crystal; symmetry; system; method; remark; result
reaction (CH3)2NNH2* → N(CH3)2* + NH2* on Rh(111) precovered with 2.5 Me-amd per nm²; -; 1.57 nm² cell, Me-amd: N,N'-dimethylacetamidinate; r²SCAN+rVV10//rev-vdW-DF2; "the same calculation in rev-vdW-DF2 missed its lab check on clean surfaces' barriers; the slab's lower magnetic state isn't used; the clean surface's cell may differ in width"; transition-state destabilization relative to the clean surface, both energies referenced to the gas (positive = less stable) 0.61 eV
gas-phase dissociation MoO2(NH2)(iPr-amd)⁺ → MoO2(NH2) + iPr-amd⁺ (rearranged); -; iPr-amd: N,N'-diisopropylacetamidinato; ωB97M-V//ωB97X-D3(BJ); not checked against measurements; dissociation energy at 0 K 1.57 eV
metal–insulator–metal stack of o-Hf0.5Zr0.5O2 and two W(001) contacts, enriched in oxygen by 6.0 atoms per nm²; -; "added Al atom (bonded to 3 O at 1.82 to 1.88 Å and 2 W at 2.69 to 2.92 Å; 0.6 Å outside the electrode's outer plane that the polarization points towards) at Al on W's site (0.6 Å outside the electrode's outer plane that the polarization points towards) in a stack"; LAK ΔSCF on r²SCAN geometries; "atoms' shifts narrowly missed their lab check; one small model of the interface; the stack has a lower, rebuilt form; the oxide's binding energies are probably too high"; Al 2p BE (vs. EF, calibrated to one measured line) 73.78 eV
gaseous SiF2(NiPr2); -; name: (diisopropylamido)difluorosilicon; ωB97M-V//ωB97X-D3(BJ); "not checked against measurements; the ion is at best metastable"; adiabatic ionization energy (AIE) 6.59 eV
gaseous Cr(C6H6); -; name: (benzene)chromium; binary-encounter-Bethe (BEB) theory on Hartree-Fock orbitals with an ωB97M-V threshold; not checked against measurements; "total electron impact ionisation cross-section at 8 eV 1.67 Å²; total electron impact ionisation cross-section at 10 eV 2.66 Å²; total electron impact ionisation cross-section at 12 eV 3.80 Å²; total electron impact ionisation cross-section at 15 eV 5.44 Å²; total electron impact ionisation cross-section at 20 eV 8.31 Å²; total electron impact ionisation cross-section at 30 eV 12.6 Å²"
pristine amorphous InGaZnO4 surface; -; one impact of a neutral 25 eV Ar atom, perpendicular impact, aimed 1.57 Å laterally from a Ga atom lying 1.9 Å beneath the top and 1.76 Å from an O atom 2.2 Å beneath the top, 0 K slab; r²SCAN molecular dynamics; "one trajectory, not a mean; a learned potential made the glass"; "energy of the most energetic In recoil in the target 0.34 eV; energy of the most energetic Ga recoil in the target 2.03 eV; energy of the most energetic Zn recoil in the target 0.74 eV"
rutile germanium oxide; -; N substituting for O complexed with F substituting for O, defect charge +1, electron spin 1/2, point symmetry close to C_2v; DD-PBE0 on HSE06 geometries; -; "summed spin population Σρ(F) 0.00 electrons; summed spin population Σρ(Ge) -0.02 electrons; summed spin population Σρ(N) 0.90 electrons; summed spin population Σρ(O) 0.13 electrons"
lone nickel adatom on otherwise adsorbate-free β-Mo2N(001); -; -; transition-state theory on r²SCAN+rVV10 with rev-vdW-DF2's prefactor; "this method missed its lab check on barriers; the slab's magnetism may be an artefact"; "hopping rate per path in the easiest direction at 25 °C 1.5e-05 s⁻¹; hopping rate per path in the easiest direction at 100 °C 0.040 s⁻¹; hopping rate per path in the easiest direction at 250 °C 330 s⁻¹; hopping rate per path in the easiest direction at 400 °C 49000 s⁻¹"
bare rutile SnO2(110); -; ordered monolayer of the phosphonic acid C10H6F17O3P (R-PO(OH)2 → RPO3H* + H*, R = 1H,1H,2H,2H-perfluorodecyl, H* on a surface anion), molecules packed at 2.33 per nm², 1 to a cell; rev-vdW-DF2; "this kind of calculation missed its lab check; sensitive to the slab's thickness; protons moved, so the layer isn't quite the equation's product"; SAM thickness (uncoated surface's top atom to molecules' top atom, H atoms excluded) 10.1 Å
product complex for the gas-phase protonolysis reaction Ni(CH2CHCH2)2 + HBr → Ni(CH2CHCH2)Br + CH3CHCH2; -; S = 0; ωB97X-D3(BJ); -; "H–C distance (bond formed in the reaction) 1.10 Å; Mayer bond order of the new H–C bond made by the reaction 0.95"
aqueous Cd-Te scission with HBr as the etching species (Cd(OH)(H2O)2-TeH cluster for CdTe); -; reactants plus 3 explicit H2O, preformed etchant complex conc. 1 M, incoming group attaches to the metal first; ωB97M-V/C-PCM//B3LYP-D4; "this method missed its lab check; a structure keeps a stray imaginary mode; includes the metal's uptake of water; the metal may hold too few waters"; "Gibbs free energy of the reactant complex relative to the separated reactants at 25 °C -91.6 kJ mol⁻¹; Gibbs free energy change at 25 °C from the separated reactants to transition state 1 (Cd-Br bond-forming step) -78.1 kJ mol⁻¹; free energy at 25 °C of the intermediate with the bond unbroken and a new non-aqua ligand on the metal centre, relative to the isolated reactants -102.5 kJ mol⁻¹; relative free energy of the second TS (reference: separated reactants), Cd–O bond forming as the Cd–Te bond breaks, 25 °C -52.1 kJ mol⁻¹; ΔG of the product complex vs. separated reactants (25 °C) -61.4 kJ mol⁻¹"
(110) facet of CuCl; -; reaction Cu* + Cl* + Hhfac(g) → Cu vacancy + Cu(hfac)(g) + HCl(g) at a top Cu atom (originally bonded to 3 Cl), 1.60 nm² surface cell; rev-vdW-DF2//r²SCAN+rVV10; "r2SCAN+rVV10 missed its lab check on which materials etch; the whole slab distorted, so it may not be the real surface"; overall ΔE per removed atom 2.53 eV
hafnium dioxide (HfO2); Pca2_1, no. 29; La substituting for Hf complexed with C substituting for O, minimum-energy configuration at every charge state; HSE; "the supercell may bias an open shell's anisotropy; a charge isn't stable at this strain; not checked against measurements"; "formation enthalpy change of the defect in charge state 0 with +2% equibiaxial strain in the (001) plane -501 meV; formation energy change ΔE_form of the defect in charge state 0 (uniaxial stress ∥ [100], +1% strain) -135 meV"
CH3CHOH adsorbed on Mo(110) precovered with 1.1 PhMe per nm²; -; 1.75 nm² cell; RPBE//rev-vdW-DF2; the same calculation in rev-vdW-DF2 missed its lab check on clean surfaces; formation energy referenced to gas-phase CH4, H2O and H2 2.21 eV
additional gallium atom in the amorphous W39Si23N38 matrix; -; inserted into the largest voids, then relaxed, average over sites; PBEsol on r²SCAN geometries; "the same calculation in r2SCAN missed its lab check; a learned potential made the glass; the glass settled further at some sites; single hops understate the barrier to diffusion"; "lowest hopping barrier (single jump) 1.37 eV; E_sol at the TS of the minimum-barrier hop (vs. bulk Ga) 1.10 eV"
tantalum monocarbide (TaC); Fm-3m, no. 225; free-standing (100) nanofilm (thickness 0.45 nm), thickness of 2 atomic planes; PBEsol on rescaled r²SCAN geometries; -; N(EF) 0.382 states/(eV atom)
gaseous TaCl5(py); -; name: pentachloro(pyridine)tantalum; binary-encounter-Bethe (BEB) theory on G0W0 levels//ωB97X-D3(BJ); not checked against measurements; "total electron impact ionisation cross-section at 12 eV 0.997 Å²; total electron impact ionisation cross-section at 15 eV 5.47 Å²; total electron impact ionisation cross-section at 20 eV 13.7 Å²; total electron impact ionisation cross-section at 30 eV 24.9 Å²; total electron impact ionisation cross-section at 50 eV 33.5 Å²; total electron impact ionisation cross-section at 70 eV 35.0 Å²"
reaction of ZrCl4 with CH3CH2OH to form Zr(CH3CH2O)Cl3 and HCl in the gas phase; -; -; transition-state theory with Eckart tunneling on r²SCAN-D4//ωB97X-D3(BJ); the same calculation in ωB97M-V missed its lab check on rates; "log10(k∞/cm³ molecule⁻¹ s⁻¹) at 100 °C -12.8; log10(k∞/cm³ molecule⁻¹ s⁻¹) at 200 °C -13.1; log10(k∞/cm³ molecule⁻¹ s⁻¹) at 300 °C -13.3; log10(k∞/cm³ molecule⁻¹ s⁻¹) at 400 °C -13.3"
elementary step Si3H8* → SiH3SiH2* + SiH3* on NiSi(111) (Ni/Si termination) precovered with 6.9 Cl per nm²; -; surface cell area 1.16 nm²; rev-vdW-DF2; "this method missed its lab check on clean surfaces' barriers; an adsorbed state may be short-lived"; intrinsic activation energy of the surface step, from the adsorbed reactant 1.93 eV
(001)-stacked superlattice of perovskite-structured SrTiO3 and SrHfO3; -; Pc phase at zero stress, repeating sequence of 3 and 1 cation layers; r²SCAN+rVV10; "not checked against measurements; its symmetry isn't settled"; maximum oxygen offset with respect to its site in the ideal structure 0.54 Å
4H-SiC; P63mc; B on C's site next to S on C's site, in its lowest form at each charge; HSE; not checked against measurements; "P_min (q = -1, EF at VBM), lowest principal value of the elastic dipole tensor Pij (P > 0 for expansion) 20.7 eV; intermediate principal double-force moment of the defect (elastic dipole, positive = expansive), charge -1, Fermi level at the top of the valence band 23.6 eV; highest principal component of the elastic dipole tensor, P_max (charge state -1, Fermi level at the valence band maximum, positive for expansion of the host) 25.4 eV"
Mn at the coincidence interface of Cu(111) with Mo(110); -; one solute atom per 1.11 nm², matched at 10:8 surface cells, rotated by 5.3°, Mo strained by 0.3% and -1.7%; r²SCAN; "not checked against measurements; an idealized interface, with no sites tried inside the Mo"; min E_seg vs. substitutional solute in bulk Cu (E_seg < 0: segregation favored) -0.14 eV
Y,V-codoped polar orthorhombic HfO2 (Pca2₁) with 9.38% Y and 9.38% V on the cation sites; -; cell and ions relaxed to zero stress, single Hf26Y3V3O64 SQS cell; r²SCAN; not checked against measurements; "lattice parameter a 5.344 Å; unit-cell dimension along the b axis 5.030 Å; lattice constant c 5.084 Å"
Ti substituting for Ni at the coincidence interface of Si-terminated NiSi2(111) with O-terminated α-quartz SiO2(0001); -; Γ = 1/0.88 atoms/nm², 7:4 interface supercell, twisted by 19.1°, SiO2 lattice strained 2.4% and 2.4%; r²SCAN; "this method missed its lab check; an idealized interface, with no sites tried inside the SiO2; the partner has distorted; the two sides sheared, so it depends on the coverage; the conductor would break within itself first; the bare oxygen-rich face may have a lower form"; "change in ideal work of separation per segregant atom, Rice-Wang thermodynamic model, segregant on the NiSi2 fracture surface (negative if embrittling) -1.20 eV; ΔW_sep (solute on the NiSi2 fracture surface) -0.22 J/m²"
cubic yttrium(III) oxide; -; Mn substituting for Y, charge +1, spin 3/2, on the Y site with 6 O at a mean 2.28 Å, about S6 symmetry, nucleus: O with 1 Mn at 2.00 Å and 3 Y at 2.34 to 2.36 Å, 2.0 Å from the atom with the most spin, mean of 6 alike; r²SCAN on HSE06 geometries; -; "oxygen-17 quadrupole coupling constant (QCC) -4.69 MHz; net spin within the atom's Voronoi cell -0.006 electrons"
amorphous multicomponent oxide with In, Ga and Zn cations in a mole ratio of 1:3:6; -; "Zn atom (with a share of the trapped electrons; neighbours O at 1.99, 2.03 and 2.15 Å; nearest metal Zn at 2.41 Å; 2.61 Å from the defect) at interstitial H (charge -1; as a hydroxyl; nearest metals Zn at 2.6 Å, Zn at 2.6 Å, Zn at 2.6 Å, Ga at 2.6 Å and Zn at 2.8 Å)"; r²SCAN ΔSCF; "not checked against measurements; a learned potential made the glass; it may ionize in a larger cell; metals trap two of the electrons, and in HSE06 such forms are almost never as stable as charge +1; includes a lasting rearrangement of the glass; without the cell's charged background, about 0.2 eV higher per unit of positive charge"; Zn 2p binding energy relative to the average for zinc in the defect-free film 0.02 eV
adsorbate-free Al(111) surface; -; ordered monolayer of the sulfonic acid C6H6O3S (R-SO3H → RSO3* + ½ H2, R = phenyl); rev-vdW-DF2; this kind of calculation missed its lab check; optimal packing density among 3.63, 4.15 and 4.84 (lowest energy per molecule) 4.15 molecules/nm²
α-cristobalite SiO2(101) surface with 4.9 single silanol groups per nm²; -; "surface O atom (bonded to H and Si, and to In of the adsorbate; donating an H bond to O; 0.1 Å below the adsorbate-free surface's top heavy atom) beside the adsorbed product of the step O-InCl2* + Sb(SiMe3)3 → O-InCl(Sb(SiMe3)2)* + SiMe3Cl (earlier: InCl3 monomer binds at O-H and loses Cl as HCl), adsorbed at a surface density of 0.61 × 10¹⁴ per cm²"; PBEsol ΔSCF on r²SCAN+rVV10 geometries; "its lab check passed, but had no case like this; the product may have lower forms; less sure, as electrons probably drifted into a level that the hole pulls down"; "O 1s core-level binding energy (CLBE, from the surface's pre-adsorption vacuum level, aligned to one measured peak) 539.03 eV; XPS chemical shift of O 1s from the substrate component 1.09 eV"
wurtzite GaN; P63mc; B on Ga's site next to O on N's site, charge +1, Cs symmetry, atom: the defect's O, with 3 Ga as neighbours; r²SCAN; -; "highest local vibrational mode (LVM) frequency with only this atom allowed to move 546 cm⁻¹; middle principal Einstein frequency of the atom with the rest of the lattice held fixed 535 cm⁻¹; Einstein wavenumber along the softest principal axis (all other atoms fixed) 321 cm⁻¹"
RuTi; Pm-3m, no. 221; Cd substituting for Ti, Δμi ≤ 0 and vacancy E_f ≥ 0 as the only bounds on the rich limits, no limits from other compounds; optB86b-vdW on r²SCAN geometries; "not checked against measurements; may not be converged with the cell's size"; "defect formation energy of dissolved Cd, Ru-rich chemical potentials, bulk Cd reference 0.36 eV; defect formation energy of dissolved Cd, Ti-rich chemical potentials, bulk Cd reference 1.89 eV"
clean diamond C(100)(2×1), symmetric-dimer reconstruction; -; "C atom (in C2H5O; bonded to 3 H and C) of reacted EtOH (split into C2H5O (on C) and H (on C)), adsorbed at a surface density of 0.99 × 10¹⁴ per cm²"; r²SCAN+rVV10; other products may be lower; "C–H bond length 1.09 Å; bond distance R(C–C) 1.51 Å; height above the topmost non-hydrogen atom of the adsorbate-free surface 3.5 Å"
magnesia (MgO); Fm-3m, no. 225; N substituting for O complexed with Al substituting for Mg, minimum-energy configuration at every charge state; r²SCAN; "the supercell may bias an open shell's anisotropy; not checked against measurements"; "min. slope of formation energy vs. (001) biaxial tensile strain across orientational variants of the defect, q = +1, EF = VBM 2 meV/%; (dE_f/dε_∥)_max over orientations, (001) biaxial strain, tension positive, q = +1, EF = E_VBM 10 meV/%; dE_f/dε for uniaxial stress ∥ [110] (ε > 0 in tension, q = +1, EF = E_VBM, min. over orientations) -31 meV/%; formation energy change per unit tensile strain under [110] uniaxial stress, highest value over orientations, q = +1, EF at the valence band maximum 33 meV/%"